{"formula": "CCHCHC(C)CCHO on Ru(0001)", "xc": "rev-vdW-DF2", "remark": "this method missed its lab check", "E_form (ref. CH4(g), H2O(g), H2(g)) [eV]": 7.37}